{"formula": "Cl12Li4MnZr2", "sg": "Cmmm, #65", "xc": "PBEsol, Reuss's bound at 300 K", "Reuss lower bound on the bulk modulus at T = 300 K from GGA-PBEsol [GPa]": 16.2}
{"formula": "AlB2-type niobium diboride", "xc": "PBEsol, Reuss's bound at 300 K", "Reuss lower bound on the bulk modulus at T = 300 K from GGA-PBEsol [GPa]": 290}
{"formula": "BiBrLi2Se2", "sg": "R3m, #160", "xc": "PBEsol, Reuss's bound at 300 K", "Reuss lower bound on the bulk modulus at T = 300 K from GGA-PBEsol [GPa]": 28}
{"formula": "ZrGe", "sg": "Cmcm", "xc": "PBEsol, Reuss's bound at 300 K", "Reuss lower bound on the bulk modulus at T = 300 K from GGA-PBEsol [GPa]": 129.4}
{"formula": "CsCl-type GaNi", "xc": "PBEsol, Reuss's bound at 300 K", "Reuss lower bound on the bulk modulus at T = 300 K from GGA-PBEsol [GPa]": 163.5}
{"formula": "Tl7Tm", "sg": "Fm-3m, #225", "xc": "PBEsol, Reuss's bound at 300 K", "Reuss lower bound on the bulk modulus at T = 300 K from GGA-PBEsol [GPa]": 42}
{"formula": "Ga3P2Si5", "sg": "I-4m2, #119", "xc": "PBEsol, Reuss's bound at 300 K", "Reuss lower bound on the bulk modulus at T = 300 K from GGA-PBEsol [GPa]": 81.4}
{"formula": "LiYbGa4", "sg": "P-6m2", "xc": "PBEsol, Reuss's bound at 300 K", "Reuss lower bound on the bulk modulus at T = 300 K from GGA-PBEsol [GPa]": 55}
{"formula": "HoPd2Ge2", "sg": "P4/nmm", "xc": "PBEsol, Reuss's bound at 300 K", "Reuss lower bound on the bulk modulus at T = 300 K from GGA-PBEsol [GPa]": 121.4}
{"formula": "Au2MgPr", "sg": "P6_3/mmc, #194", "xc": "PBEsol, Reuss's bound at 300 K", "Reuss lower bound on the bulk modulus at T = 300 K from GGA-PBEsol [GPa]": 82.4}
{"formula": "Fe4MgSi2V", "sg": "P4/mmm, #123", "xc": "PBEsol, Reuss's bound at 300 K", "Reuss lower bound on the bulk modulus at T = 300 K from GGA-PBEsol [GPa]": 217.7}
{"formula": "SmThN2", "sg": "R-3m", "xc": "PBEsol, Reuss's bound at 300 K", "Reuss lower bound on the bulk modulus at T = 300 K from GGA-PBEsol [GPa]": 167}